Computed values

In3AsSb2 (Imm2), +0.75% uniaxial strain along [100] / MACE-MPA-0 (machine-learned potential) (remark: without LO-TO splitting) / highest phonon wavenumber at q = 0 (without LO–TO splitting) 198 cm-1
half-Heusler yttrium platinum antimonide / DFT-r2SCAN (remark: without LO-TO splitting) / highest phonon wavenumber at q = 0 (without LO–TO splitting) 184 cm-1
ClLaTe (P6_3mc) / PBE+D3(BJ) (remark: without LO-TO splitting) / highest phonon wavenumber at q = 0 (without LO–TO splitting) 187 cm-1
sodium mercury scandium telluride (NaHgSc2Te4) (P4/mmm) / DFT-r2SCAN (remark: without LO-TO splitting) / highest phonon wavenumber at q = 0 (without LO–TO splitting) 215 cm-1